DFT results

## Bi<sub>5</sub>Ta<sub>3</sub>In (P6/mmm), fixed InTi<sub>3</sub>Bi<sub>5</sub> cell
r²SCAN results
remark: doubtful
DOS near E<sub>F</sub> (about ±0.2 eV): 0.495 states/eV per atom

## CdHgS2 (R3m), -0.75% biaxial strain in the (10-10) plane
mBEEF results
strain energy E<sub>s</sub>: 0.951 meV per atom
mean biaxial stress (tension positive): -0.616 GPa

## C<sub>28</sub>H<sub>32</sub>ZnO<sub>9</sub> (C2)
DFT-LDA results
CBM effective mass: 2.90 m_0

## AlYSc<sub>2</sub>N<sub>4</sub> (Cm)
BLYP results
remark: doubtful: it includes the strain energy of another functional's geometry
relative energy vs. P4mm ordering: -40.52 meV per atom

## Zn<sub>2</sub>Sc<sub>2</sub>O<sub>5</sub> (P-3m1)
rev-vdW-DF2 results
frequency of the lowest Γ-point optical mode (negative values denote imaginary frequencies): 51.94 cm^-1

## Hg<sub>2</sub>Cs<sub>2</sub>Br<sub>2</sub>I<sub>3</sub>Cl (Pm), uniaxially strained by -1.6% along [001]
GGA-PBEsol results
remark: doubtful
hole effective mass (harmonic mean over directions): 1.780 m_0

## Sn2Ge3Se5 (Immm), +3% biaxial strain in the (001) plane
r²SCAN results
strain energy E<sub>s</sub>: 14.85 meV per atom
mean biaxial stress (tension positive): 3.208 GPa

## Al<sub>3</sub>PAs<sub>2</sub> (I-4m2)
MN15 results
calculated minimum direct energy gap: 3.805 eV

## Sn<sub>2</sub>Mn<sub>2</sub>Ca (Fmmm), fixed CaAg<sub>2</sub>Sn<sub>2</sub> cell
r²SCAN results
total magnetic moment per atom: 1.6 Bohr magnetons per atom

## Ta2Ga3 (P-1)
r2SCAN-L results
atomic volume: 16 Å³/atom

## Hg<sub>2</sub>Zn<sub>2</sub>SSe<sub>3</sub> (P3m1)
PBEsol+U results
atomic volume: 24 Å³/atom

## TaGaO<sub>4</sub> (Cmmm)
LDA (VWN) results
CBM effective mass: 0.59 m_0

## Fr<sub>2</sub>AsOF<sub>5</sub> (I4mm)
r²SCAN results
atomic volume: 22 Å³/atom

## TaC (P6<sub>3</sub>/mmc), from an initial WZ structure
PET-MAD-S 1.6 (machine-learned potential) results
bulk elastic modulus: 243 GPa
experiment: TaC (Fm-3m): bulk modulus = 330 GPa (298 K, isothermal)

## Pb5S2SeTe2 (R-3m)
PET-MAD-S 1.6 (machine-learned potential) results
bulk elastic modulus: 47 GPa

## Cu<sub>4</sub>RuTa (F-43m)
GGA-PBEsol results
frequency of the lowest Γ-point optical mode (negative values denote imaginary frequencies): 109.2 cm^-1

## B2 HfNi
HSE results
remark: doubtful: it includes the strain energy of another functional's geometry
energy relative to the P31m phase: 17.05 meV per atom

## Ce2In8Pd (P4/mmm, tetragonal), at 4 GPa
vdW-DF2 results
DOS near E<sub>F</sub> (about ±0.4 eV): 1.265 states/eV per atom
spin polarisation near the Fermi level: 38.59 %
largest single-site spin moment (m<sub>max</sub>): 0.605 μ_B

## Ni3Pt5Si4 (C2)
DFT-LDA results
remark: doubtful: it includes the strain energy of another functional's geometry
total energy with respect to the I-42m configuration with 75% unlike-atom pairs: 17.50 meV per atom

## Au<sub>3</sub>Co<sub>3</sub>Fe (R3m)
MACE-MPA-0 (machine-learned potential) results
frequency of the lowest Γ-point optical mode (negative values denote imaginary frequencies): 37.77 cm^-1

## ZnCaTeSO<sub>8</sub> (P3m1)
DD-r2SCANH results
calculated energy gap: 6.0 eV

## WZnPb<sub>2</sub>O<sub>6</sub> (Fm-3m)
WC results
remark: doubtful: it includes the strain energy of another functional's geometry
enthalpy of formation: -1.6 eV atom⁻¹

## VYOSe<sub>2</sub> (C2/m), FM
GGA-PBEsol results
atomic volume: 17 Å³/atom

## Mo<sub>15</sub>Ti (Pm-3m)
GGA-PBEsol results
frequency of the lowest Γ-point optical mode (negative values denote imaginary frequencies): 151.1 cm^-1